DFT results

rhombohedral Sb (R-3m) / r2SCAN+rVV10 (remark: doubtful) / density of electronic states g(E) within roughly 0.4 eV on either side of the Fermi level 0.142 states/eV per atom
tetragonal NbCrN (niobium chromium nitride) (P4/nmm), Cu(Cr) center, 12.5% Cu doping, -1.2% biaxial strain in the (001) plane / PBE / density of electronic states g(E) within roughly 0.4 eV on either side of the Fermi level 0.446 states/eV per atom